DFT results

DFT (LDA) predicts that the MnFeAl₂(110) surface (Fm3̄m, no. 225) (film thickness 8.2 Å) has a theoretical band gap of 0.0 eV.